DFT results

With optB88-vdW//rev-vdW-DF2, we obtain for SiHCl3 adsorbed on Si-terminated MnP-type RhSi(011) (axes b < a < c) precovered with 3.8 PF3 per nm² (1.58 nm² cell) (remark: the same calculation in rev-vdW-DF2 missed its lab check on clean surfaces) an adsorption energy (negative if bound) of -0.57 eV.

With r2SCAN, we obtain for W on Ta's site in Ta4N3 (I4/mmm) (vacancy-ordered rock-salt structure, the lowest of the inequivalent sites) a Bader charge of W of 0.88 e, a magnetic moment of W of 0 μB, a relaxation volume of -1.7 Å³ and a shortest W-N distance of 2.13 Å.

With HSE06 on r2SCAN geometries, we obtain for an In atom (bonded to 5 O at 2.07 to 2.24 Å) in amorphous In-Ga-O with In:Ga = 2:1 (defect-free, quenched sample 4) (remark: such values missed their lab check, which had only other elements; a learned potential made the glass) a quadrupole coupling C_Q of ¹¹⁵In of 292 MHz.

Calculations on an Al atom (bonded to 4 O at 1.73 to 1.98 Å; 2.1 Å from the defect's centre; 3.6 Å into the amorphous Al2O3 from the electrode's outer plane) at an O vacancy (2.1 Å into the amorphous Al2O3 from the electrode's outer plane) in a stack of TiN(001)/a-Al2O3/TiN(001) stack with 5.2 extra O atoms per nm² with PBEsol ΔSCF on r2SCAN geometries (remark: atoms' shifts narrowly missed their lab check; one small model of the interface; the stack has a lower, rebuilt form; the shift's zero is unsure by a few tenths of an eV; the frozen core made Al's shifts 12% off in test molecules) yield a core-level Al 2p binding-energy shift (relative to the mean line 3 to 5.5 Å from the metal in the amorphous Al2O3 without the defect) of 0.82 eV, an initial-state part of the Al 2p shift (relative to the mean line 3 to 5.5 Å from the metal in the amorphous Al2O3 without the defect) of 1.24 eV and a final-state (screening) part of the Al 2p shift (relative to the mean line 3 to 5.5 Å from the metal in the amorphous Al2O3 without the defect) of -0.42 eV.